Calculated properties

the product complex of the gas-phase silylation Sn(N(CH3)2)4 + SiH4 → Sn(N(CH3)2)3(SiH3) + HN(CH3)2 (singlet) was studied in PW6B95-D3(BJ)//ωB97X-D3(BJ) (remark: not checked against measurements), where its H − H(separated reactants) at 298 K equals -58.4 kJ mol⁻¹.

Within PW6B95-D3(BJ)//ωB97X-D3(BJ), an intermediate of the gas-phase ligand exchange In(C2H5)2Cl + Zn(C2H5)2 → In(C2H5)3 + Zn(C2H5)Cl (singlet, with both the old and the new bonds, off the path) (remark: not checked against measurements) is found to have a H − H(separated reactants) at 298 K of -59.2 kJ mol⁻¹.

Within ωB97M-V//ωB97X-D3(BJ), the entrance-channel complex of the gas-phase Ti(OH)F3 + H2O → Ti(OH)2F2 + HF protolysis (singlet) (remark: not checked against measurements) is found to have a H − H(separated reactants) at 298 K of -43.9 kJ mol⁻¹.

the product complex for the gas-phase ligand-exchange reaction Ta(CH3O)5 + AlCl3 → Ta(CH3O)4Cl + Al(CH3O)Cl2 (singlet) was studied in r2SCAN-D4//ωB97X-D3(BJ) (remark: not checked against measurements), where its H − H(separated reactants) at 298 K equals -246.1 kJ mol⁻¹.